Computed values

Mo0.062Hf0.938O2 (space group P21/c, No. 14), random-alloy phase by HSE06 -> theoretical E_gap 3.25 eV